| Crystal | Case | Method | Remark | Stable charge with the Fermi level at the VBM of amorphous In3GaZn2O8 [e] | Stable charge with the Fermi level at the CBM of amorphous In3GaZn2O8 [e] |
|---|---|---|---|---|---|
| In-on-Al substitutional defect near the amorphous Al₂O₃/amorphous In₃GaZn₂O₈ heterointerface | 0.3 Å into the amorphous Al2O3 from interface 1, at a site bonded to 4 O | HSE | one site in one model; shallow levels aren't counted; a charge may be bound only by the small cell | 1 | 0.00 |